Calculated properties

We ran r²SCAN on the (10-10) facet of tantalum niobium nitride (TaNbN2) in P-62m (14.6 Å film) and found that its vacuum work function is 4.37 eV.

When Ta2Re5 in C2/m is calculated with HSE, the average volume per atom is 15.4 Å^3/atom.

When Mg at the Zn position (MgZn) in ScPt6Zn intermetallic in P4/mmm (1 in 4) is calculated with HSE, the average DOS within approximately ±0.4 eV of the Fermi level is 0.564 states/eV per atom.

We ran PET-OMat-S (machine-learned potential) on the (100) surface of Ba2SrGe6 in Immm (9.3 Å film) and found that its γ_surf is 0.53 J/m².

We ran MACE-MPA-0 (machine-learned potential) on Ru2PO5 in I41/amd and found that its average volume per atom is 11.7 Å^3/atom.

We ran r²SCAN on a neutral Ir vacancy in fcc Ir in Fm-3m (27-atom cell) and found that its average nearest-neighbor outward relaxation at the defect site is -0.031 angstrom and its maximum displacement of a host atom from its unrelaxed position is 0.031 angstrom.

We ran r2SCAN+D3(BJ)-ATM on O at the N position (ON) in Zr4GaPN2 in P-6m2 (1 in 8) and found that its average DOS within approximately ±0.4 eV of the Fermi level is 0.318 states/eV per atom.

When Ti3SiGe5 in C2 is calculated with HSE, the average DOS within approximately ±0.4 eV of the Fermi level is 0.334 states/eV per atom and the mixing energy relative to TiSi2 and TiGe2 in the P6222 structure is 10.73 meV/atom.

We ran r²SCAN on the (10-10) facet of Mg4Pd2Ag3 intermetallic in P-3m1 (7.8 Å film) and found that its average nearest-neighbor distance ⟨d_NN⟩ is 2.695 angstrom, its film thickness t from the outermost nuclear positions is 6.526 angstrom and its shortest interatomic distance is 2.571 angstrom.

We ran HSE on the (100) surface of Mg2TaN3 in Cmc21 (15.2 Å film) and found that its computed lowest direct bandgap is 4.062 eV.

We ran SOGGA on Nb at the In position (NbIn) in wurtzite indium phosphide in P63mc (1 in 18) (remark: doubtful: the moment doesn't fit the electron count, so bands are partly filled on this k-mesh) and found that its total magnetic moment per cell is 1.87 μ_B and its highest spin magnetic moment among all atomic sites is 1.058 μ_B.

We ran r²SCAN on VSn2PtS7Te in Cm and found that its average volume per atom is 23.1 Å^3/atom.

We ran LDA on a (001) film of CaCo4Sn6 (about 9 Å thick (on the ordered crystal's own axes), with Pb for the outermost Sn) and found that its average DOS within approximately ±0.2 eV of the Fermi level is 0.570 states/eV per atom.

We ran GGA-PBEsol on C14 TiCr2 and found that its computed bandgap is 0.00 eV.

When neutral antisite As on the In sublattice (AsIn) (next to 3 As and 1 Sb) in In8As7Sb in P-4m2 (32-atom cell, from the pure elements) is calculated with HSE (remark: doubtful: it includes the strain energy of another functional's geometry), the ΔE_f is 1.93 eV.

We ran LDA on Ru at the Nb position (RuNb) in 1T-niobium disulfide (1 in 9) (remark: doubtful: it includes the strain energy of another functional's geometry) and found that its substitution energy E_sub is 1.89 eV.